| compound | space group | system | method | remark | substitutional energy [eV] |
|---|---|---|---|---|---|
| B2 CoGa | Pm-3m | Na substituting for Ga, 1 in 16 | PBEsol | - | 2.35 |
| LiNbTe2 | P63/mmc | V substituting for Nb, 1 in 8 | LDA | doubtful: it includes the strain energy of another functional's geometry | 0.78 |